| Crystal | Space group | Case | Theory | Remark | Result |
|---|---|---|---|---|---|
| KGaSb4 | Pnma, orthorhombic | - | TASK | - | TASK-calculated energy separation between the lowest direct gap and the fundamental gap 0.00 eV |
| CaPdIn | P-62m, hexagonal | - | r2SCAN+rVV10 | - | magnetic moment 0.00 μ_B/atom |
| Ag3Ge5P6 | I-43m, cubic | - | r2SCAN meta-GGA | - | B0 73 GPa |
| hafnium pentatelluride (HfTe5) | Cmcm, orthorhombic | wavelength: 633, thickness: 10 | r2SCAN meta-GGA | - | R at 633 nm 47 %; −ε′/ε″ (633 nm) 0.03; L* value 70; CIELAB a* 4; CIELAB yellow-blue coordinate b* 11; metric chroma (C*) 11 |
| KV3O7 | Pmmn, orthorhombic | - | r2SCAN meta-GGA | - | atomic volume 14.5 Å³ per atom |
| Mg2HgF6 | P-31m | - | HSE06 hybrid DFT | - | theoretical smallest direct band-gap energy Eg,dir 5.76 eV |
| PtVO4 | I41md, tetragonal | - | Boltzmann equation in r2SCAN | without scattering by spins | ratio of largest to smallest principal lattice thermal conductivity at room temperature from the phonon Boltzmann equation at the r²SCAN level 1.57; r2SCAN BTE phonon thermal conductivity κph in the direction of poorest heat conduction at room temperature 19.24 W/mK; r²SCAN-calculated mean κph at room temperature 22.87 W/mK |
| (211) In4PbBi3 surface | I4/mcm, tetragonal | - | r2SCAN+rVV10 | - | surface energy 0.49 J/m² |
| Ni2Ge3O8 | C2/m, monoclinic | - | r2SCAN+U | - | MFP above which phonons contribute half of κL at room temperature from the Boltzmann transport equation with r²SCAN+U 102.5 nm; Γ_4ph/Γ_total of heat-carrying phonons at room temperature (r2SCAN+U, BTE) 2.9 %; gain in phonon thermal conductivity at room temperature with a single isotope per element (r2SCAN with a Hubbard U) 2.1 % |
| Mg2Ir6B | Fm-3m | (331) surface | r2SCAN meta-GGA | - | surface energy 2.34 J/m² |
| lithium chromate (Li2CrO4) | Pmn21, orthorhombic | - | r2SCAN meta-GGA | - | shear modulus μ 17 GPa; Young's modulus of elasticity 43 GPa |
| SnGeO4 | P2/c, monoclinic | - | r2SCAN+rVV10 | - | heat of formation -1.90 eV atom⁻¹ |
| Ba4LaO5 | I4, tetragonal | - | r2SCAN+rVV10 | - | atomic volume 20.0 Å³ per atom |
| Ag2InGaSe4 | I-4, tetragonal | - | r2SCAN meta-GGA | - | heat of formation -0.54 eV atom⁻¹ |
| Li2Cu3 | P-1 | - | GGA-PBEsol | - | magnetic moment 0.00 μ_B/atom |
| Ca3MnO4 | R-3m, rhombohedral | - | r2SCAN meta-GGA | - | B0 127 GPa |